Q: What does PBEsol on HSE06 geometries give for the point defect $\mathrm{V_{Ga}}$ in β-Ga$_2$O$_3$ in C2/m (charge 0, spin 1/2, on the Ga site with 4 O at a mean 1.84 Å, about C1 symmetry, nucleus: Ga with 4 O at 1.83 to 1.85 Å, 3.98 Å from the atom with the most spin) (remark: this charge is never the stable one; the isotropic part lacks core polarization)?
A: The ⁶⁹Ga isotropic hyperfine coupling is 6.36 MHz and the anisotropic part (A∥ − a$_{iso}$)/2 of the ⁶⁹Ga hyperfine interaction is 1.32 MHz.

Task: estimate the LAK on r2SCAN geometries result for a Zn atom (neighbours O at 1.90, 1.96 and 2.02 Å; nearest metal In at 3.03 Å; 1.89 Å from the defect) at an O vacancy (charge +1; the missing O was bonded to 2 In and 2 Zn; nearest metals Zn at 1.9 Å, In at 2.1 Å, In at 2.4 Å, Ga at 3.0 Å and Zn at 3.4 Å) in InGaZnO$_4$ in the amorphous phase (remark: a learned potential made the glass; it may ionize in a larger cell; this form is never the stable one in HSE06).
Answer: l = 0 component of the spin population in the atom's PAW augmentation sphere 0.045 electrons, n$_p$↑ − n$_p$↓ within the atomic PAW sphere 0.043 electrons and d-orbital spin population in the atom's PAW sphere 0.007 electrons

Q: What does r2SCAN+rVV10 give for tetragonal (P42/nmc) ZrO2 with Yb on 6.25% of the cation sites and compensating vacancies on 1.56% of the O sites (stress-free, one quasi-random Zr30Yb2O63 cell) (remark: this method missed its lab check)?
A: The ΔE relative to the polar Pca2_1 phase is -0.9 meV per formula unit.

Q: What does LAK on r2SCAN geometries give for an O atom (bonded to 1 In and 3 Zn; 2.94 Å from the defect) at an O vacancy holding one H (charge -1; as H on metal; the missing O was bonded to 3 In and 1 Zn; nearest metals In at 1.7 Å, Zn at 2.0 Å, Zn at 2.2 Å, Zn at 2.7 Å and Zn at 3.0 Å) in amorphous In-Zn-O with In:Zn = 1:3 (remark: such values missed their lab check; a learned potential made the glass; it may ionize in a larger cell; metals trap two of the electrons, and in HSE06 such forms are almost never as stable as charge +1)?
A: The C_Q(¹⁷O) is 3.89 MHz.

Task: estimate the RPBE result for interstitial C at the asymmetric 104° grain boundary (2 -3 5)/(-1 0 -1) in MnP-type NiSi (site ranked 3 of 147 from the most stable by a learned potential, 0.79 solute atoms per nm²) (remark: not checked against measurements; may depend on the cell's size).
Answer: E(segregated) − E(most stable site in bulk NiSi) -1.41 eV

Q: What does DFT-PBEsol give for Hf5 Sn3 in P6$_3$/mcm (structure optimized with r2SCAN)?
A: The G/A (ballistic) across (0001) is 0.362 ×10¹⁵ S/m², the G/A (ballistic) across (10-10) is 0.229 ×10¹⁵ S/m², the G/A (ballistic) across (11-20) is 0.228 ×10¹⁵ S/m² and the G/A (ballistic) across (10-11) is 0.325 ×10¹⁵ S/m².

Q: What does transition-state theory on ωB97M-V//r2SCAN+rVV10 give for the ligand transfer F* + Si(CH3)4 → CH3* + SiF(CH3)3, which hands CH3 to a top Hf atom (originally bonded to 6 F) on amorphous HfF4 (1.39 nm² cell) (remark: r2SCAN+rVV10 missed its lab check on barriers; one site of one small amorphous model; the barrier may be largely the molecule's release from another site)?
A: The log10 of the kinetic constant in s⁻¹ for the adsorbed molecule passing over the barrier at 150 °C is -4.5, the log10 of the kinetic constant in s⁻¹ for the adsorbed molecule passing over the barrier at 250 °C is -1.5 and the log10 of the kinetic constant in s⁻¹ for the adsorbed molecule passing over the barrier at 350 °C is 0.6.

Task: estimate the HSE06 on r2SCAN geometries result for Ti on Ga's site at the extrinsic stacking fault on (0001) in GaN in P63mc (charge +1) (remark: not checked against measurements).
Answer: dopant segregation energy at the site closest to the fault plane, taken from the side of the polar fault with the lower dopant energy, negative values meaning segregation is favored 0.155 eV and minimum segregation energy over sites near the planar fault, for the side of the polar fault on which the defect has the lower energy, negative if bound to the fault 0.034 eV

Task: estimate the RPBE on rescaled r2SCAN geometries result for H trapped at a vacancy of W in W2C in P-31m (H next to 3 W and 1 C) (remark: not checked against measurements).
Answer: binding energy of interstitial hydrogen to the vacancy excluding ZPE (positive for attraction) 0.66 eV and trapping energy of interstitial hydrogen at the vacancy (positive if trapping is favourable, including r2SCAN zero-point energy) 0.57 eV

Q: What does HSE06-D3(BJ)//r2SCAN+rVV10 with a CCSD(T) cluster correction give for the etch step (*Si)(*SiH)2SiH + CF2(g) → (*SiH)2SiH-CF2-*Si (CF2 inserting into the Si-Si back bond) on H-terminated Si(110) (one H per surface Si atom) (simulation cell of 1.25 nm²) (remark: not checked against measurements)?
A: The binding energy of the reactant to the surface (negative if bound) is -0.13 eV and the energy of reaction (infinitely separated reactants to product) is -1.04 eV.

Q: What does LAK on r2SCAN geometries give for GaAs (space group F-43m) doped with 3.4×10²⁰ cm⁻³ Zn occupying 1.56% of the Ga sublattice (non-SOC calculation, ordered array of neutral impurities, host at its undoped r2SCAN lattice constants) (remark: not checked against measurements)?
A: The impurity scattering potential for holes (rms matrix element times cell volume) at q = 0.48 Å⁻¹ and 0.20 eV from the valence band edge is 45 eV Å³.

Task: estimate the HSE06 on r2SCAN+rVV10 geometries result for vacancy-compensated 12.5 cation% Y-doped ZrO$_2$ in the polar Pca21 structure (3.12% of O sites vacant, dopants grouped on neighbouring cation sites) (shift-across path via Pbcm (O crosses the cation planes), homogeneous reversal, Zr$_{28}$Y$_4$O$_{62}$ cell, zero stress) (remark: the polar phase is strongly distorted).
Answer: calculated VBM–CBM gap (at the transition state) 4.76 eV

Task: estimate the transition-state theory on ωB97M-V//r2SCAN+rVV10 result for trichloro(propyl)silane adsorbed on amorphous Si$_3$N$_4$ with 4.3 NH$_2$ and 4.3 NH per 100 Å² of surface (A = 1.16 nm² per cell) (remark: not checked against measurements; one patch of a glass that a learned potential made; the slab has a lower form).
Answer: Arrhenius E$_a$ for molecular desorption at 250 °C 0.64 eV, common logarithm of k$_{des}$ in s⁻¹ for the molecularly adsorbed species leaving intact at 150 °C 9.8, common logarithm of k$_{des}$ in s⁻¹ for the molecularly adsorbed species leaving intact at 250 °C 11.2, common logarithm of k$_{des}$ in s⁻¹ for the molecularly adsorbed species leaving intact at 350 °C 12.2 and common logarithm of k$_{des}$ in s⁻¹ for the molecularly adsorbed species leaving intact at 450 °C 12.9

Task: estimate the r2SCAN-D4/SMD//B3LYP-D4 with 12 explicit outer waters result for the proton dissociation step [Au(NH$_3$)(H$_2$O)$_3$]^3+ <=> [Au(NH$_3$)(OH)(H$_2$O)$_2$]^2+ + H^+ in water (remark: the same calculation in ωB97M-V/SMD missed its lab check; the method's mean absolute error on like measurements is 2.6 log units).
Answer: dissociation constant (pKa, 25 °C) -2.2

Q: What does LAK on r2SCAN geometries give for an O atom (bonded to 1 Ga and 2 Zn at 1.83 to 1.95 Å) in amorphous 2:1:3 indium-gallium-zinc oxide (pristine structure from quench run 1) (remark: such values missed their lab check; a learned potential made the glass)?
A: The C_Q(¹⁷O) is 3.45 MHz.

Q: What does RPBE//rev-vdW-DF2 give for dissociation of adsorbed SiH$_2$OH into SiHOH* and H* on Si-terminated Mo$_5$Si$_3$(110)?
A: The transition-state energy relative to the adsorbed reactant is 0.55 eV.